We ran HSE on triclinic CaHfLu<sub>2</sub>O<sub>6</sub> (P-1, no. 2) and found that its calculated electronic band gap is 6.47 eV.
We ran HSE06+D3 on monoclinic Br<sub>2</sub>NbO (C2, no. 5) and found that its calculated electronic band gap is 1.84 eV.
We ran HSEsol on orthorhombic AuRbTe (Cmcm, no. 63) and found that its calculated electronic band gap is 2.49 eV.
We ran r2SCAN+rVV10 on rhombohedral Mo<sub>3</sub>SSe<sub>3</sub> (R-3, no. 148) and found that its calculated electronic band gap is 0.00 eV.
We ran HSE on K2NbClF6 (Fmm2) and found that its calculated electronic band gap is 4.89 eV.
When cubic double perovskite Ba<sub>2</sub>MgO<sub>6</sub>W is calculated with r²SCAN, the calculated electronic band gap is 3.33 eV.
When monoclinic ordered K<sub>0.5</sub>Na<sub>0.5</sub>MnO<sub>2</sub> (C2/m, no. 12) is calculated with r2SCAN+U+rVV10, the calculated electronic band gap is 2.27 eV.
When rhombohedral O<sub>3</sub>RbYZn (R3m, no. 160) is calculated with HSE, the calculated electronic band gap is 3.95 eV.
We ran r²SCAN on cubic AuF<sub>3</sub>Rb (Pm-3m, no. 221) and found that its calculated electronic band gap is 0.00 eV.
We ran DD-r2SCANH with spin-orbit coupling on cubic ordered CaBr<sub>0.5</sub>Cl<sub>1.5</sub> (Pn-3m, no. 224) and found that its calculated electronic band gap is 7.35 eV.
We ran r²SCAN on cubic Cs<sub>2</sub>H<sub>6</sub>LiY (Fm-3m, no. 225) and found that its calculated electronic band gap is 3.12 eV.
When orthorhombic O<sub>6</sub>P<sub>2</sub>Sr (Fdd2, no. 43) is calculated with HSE, the calculated electronic band gap is 7.37 eV. As measured, O6P2Sr (amorphous) has an optical gap of 6.8 eV (metaphosphate glass, thin sample, edge at 180 nm, VUV transmission edge).